According to DFT-r2SCAN, AgRhMgY (space group No. 216) has a bulk modulus B of 92 GPa.

At the DFT-r2SCAN level, GaTi3B4 (space group No. 47) shows a bulk modulus B of 205 GPa.

At the DFT-r2SCAN level, Pt3LaAs (space group No. 129) shows a bulk modulus B of 153 GPa.

At the DFT-r2SCAN level, Ta2YB6 (space group No. 191) shows a bulk modulus B of 260 GPa.

According to r²SCAN+U+rVV10, Cs4Mn3Cl10 (space group I4/mmm) has a bulk modulus B of 30 GPa.

According to DFT-r2SCAN, Cu7Ga (space group Fm-3m) has a bulk modulus B of 156 GPa.

According to r²SCAN+rVV10, PtLa4PTe2 (space group No. 10) has a bulk modulus B of 64 GPa.

According to DFT-r2SCAN, In2Pt3Sr (space group No. 191) has a bulk modulus B of 119 GPa.

At the DFT-r2SCAN level, Ni2ScB2C (space group No. 139) shows a bulk modulus B of 211 GPa.

According to DFT-r2SCAN, Al16Ni3Sc4 (space group No. 123) has a bulk modulus B of 105 GPa.

At the DFT-r2SCAN level, Ga2AgPd3 (space group No. 123) shows a bulk modulus B of 146 GPa.

According to DFT-r2SCAN, Ca4Nb2O9 (space group P21/c) has a bulk modulus B of 130 GPa.